crystal & symmetry & system & functional & result \\
\hline
Mn2GeBr6 & C2/m & - & rVV10 & min. optical phonon freq. at Γ (imag. as negative) 40.25 cm-1 \\
trigonal In$_2$Hf$_4$BN & P$\bar{3}$m1 & Pb substitutional on In (Pb$_\text{In}$), 1 in every 8 substituted & r2SCAN & N(E) within ~0.4 eV of E$_F$ 0.349 states/eV per atom \\
YMo3WCu3O12 & R-3 & - & MACE-MPA-0 (machine-learned potential) & aggregate shear-wave velocity V$_S$ 3.053 km/s; θ$_D$ from the mean sound velocity 452.2 K \\
K2NiF4-type dicalcium silicate(100) & I4/mmm & 7.1 Å thick film & PBEsol+D3(BJ) & CBM depth below vacuum 1.4 eV \\
orthorhombic Co$_2$FeTaAs$_2$ & Pmc2$_1$ & - & PBEsol & magnetic moment 0.5 μB per atom \\
rhombohedral FeV$_3$Ti$_2$ & R$\bar{3}$m & - & HSE12 & bulk modulus K 202 GPa \\
TcSr$_2$O$_4$ & - & (001)-cut slab, thickness of about 13 Å, with substitution of the outermost Sr by Ca & r2SCAN & WF 2.8 eV \\
monoclinic ReMoS$_3$Se & P2/m & - & LDA & calculated band gap 0.0 eV \\